Calculations on RhCo2NiAg2 (space group P1) with r²SCAN yield an E_f of 0.21 eV per atom. With r²SCAN-L, we obtain for Au3Ge2 (space group P-1) (remark: doubtful: it includes the strain energy of another functional's geometry) an E_f of 0.15 eV per atom. With r²SCAN+SOC, we obtain for MgAgSn (space group I4/mmm) (remark: doubtful: it includes the strain energy of another functional's geometry) an E_f of -0.07 eV per atom. Calculations on Y4PtCu3 (space group Pmm2) with r²SCAN+rVV10 yield an E_f of -0.54 eV per atom. With r²SCAN, we obtain for InAlPo2 (space group I4/mcm) an E_f of -0.27 eV per atom. With PET-OMAD-S (machine-learned potential), we obtain for Ba9In4 (space group I4/m) an E_f of -0.31 eV per atom. Calculations on Ba3NbFe2O9 (space group P-3m1) with PBEsol yield an E_f of -2.42 eV per atom. Calculations on Sc7Rh2Se2 (space group Imm2) with PET-OMat-S (machine-learned potential) yield an E_f of -0.98 eV per atom.